| Formula | Space group | Case | Method | Remark | Result |
|---|---|---|---|---|---|
| 4H-CSi | - | O_{i}–Ti_{Si} complex, 4H polytype, charge 0, on the C site with 4 Si at 1.88 to 1.90 Å and the Si site with 4 C at 1.88 to 1.89 Å, atom: Ti with 1 O at 1.91 Å and 4 C at 2.01 to 2.04 Å, part of the defect | PBEsol ΔSCF on r2SCAN geometries | such values missed their lab check, which had only other elements | Ti 2p core-level binding energy shift relative to substitutional Ti on the Si site in charge state 0 -0.16 eV |
| Sb on Ti's site in amorphous Ti38B25N37 | - | mean over sites | PBEsol on r2SCAN geometries | not checked against measurements; a learned potential made the glass; sites were chosen for an easy hop of the host's atom | migration barrier into a neighboring Ti vacancy 0.74 eV |
| amorphous indium gallium zinc oxide with an atomic ratio of In:Ga:Zn = 10:1:1 | - | O atom (bonded to 3 In and 1 Zn; 2.98 Å from the defect) at interstitial H (charge +1; as a hydroxyl; nearest metals In at 2.6 Å, Ga at 2.7 Å, In at 2.7 Å, In at 3.3 Å and In at 3.4 Å) | LAK on r2SCAN geometries | such values missed their lab check; a learned potential made the glass; includes a lasting rearrangement of the glass | ¹⁷O quadrupole coupling constant (C_Q) -4.01 MHz |
| Cl on O's site in a stack of monoclinic HfO2(010) between TiN(001) electrodes with 3.7 more O per nm² | - | 10.2 Å from the electrode's outer plane at interface 1, in the monoclinic HfO2, at a site bonded to 3 Hf, 9.4×10¹³ per cm² | LAK | one site in one model; includes a wider rearrangement of the stack; not checked against measurements | E_form (E_F = electrode Fermi level, μ referenced to molecular Cl2 and O2) 4.93 eV |
| diamond-cubic Ge | Fd-3m | S on Ge's site next to interstitial F, net spin 1 μB at charge 0 and 0 μB at charge -1 | HISS + one-dimensional multiphonon theory with HSE06 coupling | one charge is never the lowest (negative U); it has rearranged away from the named sites; one vibration describes it poorly; from an extrapolated curve; such values missed their lab check badly, and real capture can be far faster | direct non-radiative multiphonon capture cross-section for holes at room temperature, defect initially in charge state -1 4.6e-16 cm² |
| reaction SiCl* → Cl* + Si* on Si-terminated NbSi2(10-12) precovered with 3.9 N per nm² | - | 1.53 nm² cell | harmonic transition-state theory on rev-vdW-DF2 | this method missed its lab check on clean surfaces' barriers; the surface itself rearranges; the layer rearranges into a lower form than its reference; the layer has a lower arrangement that the search missed; the search may have missed a lower arrangement of the layer | log10 of the reverse rate coefficient in s⁻¹ per surface site at 300 °C, for unit coverages of the reacting species 9.2 |
| gas-phase proton-transfer reaction WHCl5 + H2 → WH2Cl4 + HCl | - | - | CCSD(T)//ωB97X-D3(BJ) | the same calculation in ωB97M-V missed its lab check on activation energies; a lower saddle may exist; its basis overbinds saddles with such heavy atoms, so the barrier is probably too low | enthalpy of activation at 298 K (singlet pathway, from separated reactants) 88.3 kJ/mol |
| single In adatom at a square-microfacet (A-type) step on the Pt(111) surface | - | - | transition-state theory on PBEsol | the same calculation in r2SCAN+rVV10 missed its lab check on barriers; the prefactor is assumed, and may be tenfold off | exchange rate per path for step descent at 25 °C 5.3 s⁻¹; exchange rate per path for step descent at 100 °C 1000 s⁻¹; exchange rate per path for step descent at 250 °C 420000 s⁻¹; exchange rate per path for step descent at 400 °C 1.2e+07 s⁻¹ |
| amorphous indium gallium zinc oxide with an atomic ratio of In:Ga:Zn = 1:2:1 | - | In atom (bonded to 6 O; 3.96 Å from the defect) at an O vacancy with one H 3.9 Å away (charge -1; as H on metal; the missing O was bonded to 1 In and 2 Ga; the metals nearest to the vacant site are In at 1.4 Å, Ga at 1.7 Å, Zn at 2.2 Å, Ga at 2.8 Å and Zn at 3.6 Å) | LAK on r2SCAN geometries | such values missed their lab check, which had only other elements; a learned potential made the glass; metals trap two of the electrons, and in HSE06 such forms are almost never as stable as charge +1 | ¹¹⁵In NQCC (C_Q) -147 MHz |
| [Zr(C9H6NO)(OH)(H2O)4]²⁺(aq) | - | pentagonal bipyramidal, singlet, ligand bound by 1 phenolic O and 1 ring N; ligand, in any protonation state: 8-hydroxyquinolinate | B3LYP-D4/C-PCM with 12 explicit outer waters | - | mean interatomic distance from Zr to the ligand's phenolic O 2.110 Å; average distance between Zr and the coordinating ring N of the ligand 2.354 Å; average Zr–O distance to the hydroxo ligands 1.978 Å; mean Zr–O(water) bond distance 2.249 Å; number of hydrogen bonds accepted from the solute by outer-shell water molecules 7; number of H-bonds accepted by the solute from the outer waters 3 |
| NiCp2 adsorbed on Ni/Si-terminated NiSi(111) precovered with 7.8 Ni per nm² | - | 1.54 nm² cell | rev-vdW-DF2 | this method missed its lab check on clean surfaces; an adsorbate's ring lies on the surface, and has nearly left its metal; it binds differently on the clean surface | coverage-induced change in adsorption energy from the clean surface (positive if weaker) -1.43 eV |
| HfZrO4 | Pc | W on Hf's site next to interstitial H, polar orthorhombic phase, Hf and Zr in alternate (001) planes, charge -1, spin 1, about C1 symmetry, nucleus: Hf with 7 O at 2.04 to 2.28 Å, 3.34 Å from the atom with the most spin | DFT-HSE06 | - | net unpaired spin inside the atomic Voronoi polyhedron 0.006 electrons; atomic d spin population ρ_d (PAW sphere) 0.005 electrons |
| cristobalite-like GeSe2 | I-42d | Bi_{Se} defect | DFT-HSE06 | - | nearest-neighbour Bi–Se distance, charge state +3 2.82 Å; magnitude of the Bi displacement from its lattice site for defect charge +3 1.87 Å; nearest-neighbour Bi–Ge distance, charge state +1 2.76 Å; magnitude of the Bi displacement from its lattice site for defect charge +1 1.02 Å; nearest-neighbour Bi–Ge distance, charge state 0 2.69 Å; magnitude of the Bi displacement from its lattice site for defect charge 0 0.59 Å |
| reactant complex of the gas-phase ligand exchange Mo((CH3)3CN)2Cl2 + BH3 → MoH((CH3)3CN)2Cl + BH2Cl | - | singlet | PW6B95-D3(BJ)//ωB97X-D3(BJ) | not checked against measurements | enthalpy at 298 K with respect to the infinitely separated reactants -132.2 kJ/mol |
| ZrO2 in the tetragonal P42/nmc structure with Al replacing 12.5% of the cations, charge-balanced by vacancies on 3.12% of the O sites | - | clamped to the polar phase's (001) plane at 0% biaxial strain, in its own lowest orientation, one quasi-random Zr28Al4O62 cell | r2SCAN+rVV10 | the tetragonal cell is distorted, and is tetragonal only on average | cell volume normalized per cation site 33.45 Å^3; mean of the two in-plane normal stresses (positive in tension) 2.5 GPa |
| first transition state in the aqueous cleavage of the Ti-N bond of Ti(OH)3-NHTi(OH)3 (a cluster model of the oxidised surface of a nitride of Ti) by H3PO4 | - | 3 further explicit waters, etchant at 1 mol/L, a path on which the metal first binds the new group; at this point: Ti-O forms | ωB97M-V/SMD//B3LYP-D4 | - | Wiberg bond index of the forming Ti–O bond 0.07 |
| V_S–N pair near the amorphous HfO2/1L MoS2 heterointerface | - | 1.5 Å into the monolayer MoS2 from interface 1 | HSE06+D3(BJ) | one site in one model; this method missed its lab check | a_iso (14N, atom with the most spin, q = 0) 36.9 MHz |
| zircon-type HfO4Si | - | Au_{i} defect, in the lowest form on its migration path | DFT-PBEsol | a rival form or path lies close; not checked against measurements | relaxation volume at charge -1, Fermi level at the top of the valence band 13.8 Å^3; relaxation volume of the defect with charge -1, electron chemical potential at the CBM 10.2 Å^3 |
| initially bare ZrN(100), after adsorbing 14.3 Cl per nm² | - | reaction HCl(g) → Cl(surface) + 1/2 H2(g), 0.84 nm² cell | RPBE//r2SCAN+rVV10 | not checked against measurements; a rebuilt layer, which a real surface needn't reach; its electronic state is in doubt; the slab may be too thin; this coverage is unstable against its neighbours, or a lower structure was missed | mean reaction energy between zero coverage and this coverage -0.98 eV |
| Si2Cl6 on Si-terminated CoSi2(111) with 16.1 preadsorbed Si atoms per nm² | - | 1.12 nm² cell | RPBE//rev-vdW-DF2 | the same calculation in rev-vdW-DF2 missed its lab check on clean surfaces | chemisorption or physisorption energy (negative if bound) 0.40 eV; coverage-induced change in adsorption energy from the clean surface (positive if weaker) 0.03 eV |
| aqueous F⁻ etching of the Si-N bond in the SiF2-NH segment of the cyclic silicon nitride model cluster SiF2NH(SiH2NH) | - | 3 further explicit waters, etchant at 1 mol/L, associative path | PBE0-D3(BJ)/SMD//B3LYP-D4 | this method missed its lab check; the change with temperature is unreliable; ωB97M-V's Si-N barriers are far below those from measured etch rates | common logarithm of the transition-state theory (TST) rate per bond per second in 1 molar etchant at 80 °C 6.4 |
| excess boron atom in a-Al60Ti40 | - | in one cell, at the highest saddle of the easiest endless path, with nearby atoms Al 2.01, Ti 2.05, Ti 2.17, Al 2.25, Ti 2.31 Å away, without zero-point energy | RPBE on rescaled r2SCAN geometries | not checked against measurements; a learned potential made the glass | activation energy of permeation per atom, relative to α-rhombohedral B 1.01 eV; diffusion barrier 1.77 eV |
| gaseous InCl2(hmds) | - | name: (bis(trimethylsilyl)amido)dichloroindium | ωB97X-D3(BJ) | - | distance between the central In atom and a coordinating Cl atom 2.308 Å; In–N interatomic distance 2.002 Å; θ(Cl–In–Cl) 115 degrees; Cl–In–N valence angle 123 degrees |
| gas-phase proton-transfer reaction Al(CH3)(OH)2 + H2O → Al(OH)3 + CH4 | - | - | PBE0-D3(BJ)//ωB97X-D3(BJ) | the same calculation in ωB97M-V missed its lab check on activation energies | enthalpy of activation at 298 K (singlet pathway, from separated reactants) -11.7 kJ/mol |
| crystalline HgI2 | - | layered structure, space group P42/nmc, 2 formula units per primitive cell | r2SCAN-D4//rev-vdW-DF2 | the same calculation in rev-vdW-DF2 missed its lab check on differences between like compounds; melting and decomposition are ignored; the volume may be wrong, to judge by measurements | common logarithm of the equilibrium vapor pressure in Pa at 25 °C -0.2; common logarithm of the equilibrium vapor pressure in Pa at 100 °C 2.4; common logarithm of the equilibrium vapor pressure in Pa at 150 °C 3.7; common logarithm of the equilibrium vapor pressure in Pa at 200 °C 4.6; temperature for a sublimation pressure of 1 Torr 362 K |
| HfO2/Si(001) interface | - | added O atom (bonded to 1 H at 0.99 Å and 1 Si at 1.64 Å with an angle of 115°; 0.8 Å into the amorphous HfO2 from the interface) at a Si dangling bond (backed by three Si) with added OH (charge 0; 0.5 Å into the amorphous HfO2 from the interface) in a stack | HSE06 ΔSCF | atoms' shifts narrowly missed their lab check; one small model of the interface | O 1s binding energy shift relative to the average inside the defect-free amorphous HfO2 0.74 eV |
| TaN | P-6m2 | Fe on N's site | PBEsol on r2SCAN geometries | - | Fe magnetic moment 0 Bohr magnetons |
| sapphire (Al2O3) | - | Si_{Al}–C_{O} complex, charge +1, spin 1, about C1 symmetry, nucleus: Al with 5 O at 1.84 to 1.98 Å and 1 C at 2.00 Å, 2.0 Å from the atom with the most spin | r2SCAN on HSE06 geometries | the isotropic part lacks core polarization | ²⁷Al Fermi contact coupling A_iso 16.1 MHz; b(²⁷Al) = (A_∥ − A_iso)/2 4.76 MHz |
| V_O defect in the interface region of a-Y2O3 on a-SiO2 | - | 5.3 Å into the amorphous Y2O3 from interface 1, at a site bonded to 3 Y | DFT-HSE06 | one site in one model; a lower structure may be missing; this method missed its lab check | defect effective U parameter centered on charge state +1 0.54 eV |
| amorphous indium gallium zinc oxide with an atomic ratio of In:Ga:Zn = 2:1:2 | - | Ga atom (bonded to 5 O; 2.74 Å from the defect) at two interstitial H from a split H2 (charge 0; as one H on metal and a hydroxyl; the metals nearest to either H are In at 1.9 Å, Zn at 2.4 Å, Zn at 2.4 Å, Zn at 2.5 Å and Zn at 2.5 Å) | HSE06 on r2SCAN geometries | such values missed their lab check; a learned potential made the glass | nuclear quadrupole coupling constant C_Q of ⁷¹Ga 12.3 MHz |
| a single V adatom on bare GaN(10-10) | - | - | HSE06+D3(BJ)//r2SCAN+rVV10 | the same calculation in r2SCAN+rVV10 missed its lab check on metal adatoms; the adatom is metastable, as it's lower once it enters or rearranges the surface; functionals disagree on its spin | adatom adsorption energy E_ads (gas-phase atom as zero, negative if bound) -3.233 eV |
| Ir(100): cyclo[CCHCHCHCHCH]* → cyclo[CCCHCHCHCH]* + H* | - | - | harmonic transition-state theory on r2SCAN+rVV10//rev-vdW-DF2 | the same calculation in rev-vdW-DF2 missed its lab check on barriers | lg(k_fwd/s⁻¹) at 200 °C 10.4; lg(k_fwd/s⁻¹) at 300 °C 11.0; lg(k_fwd/s⁻¹) at 400 °C 11.3; log10 of the reverse rate coefficient in s⁻¹ per surface site at 300 °C, for unit coverages of the reacting species 6.6 |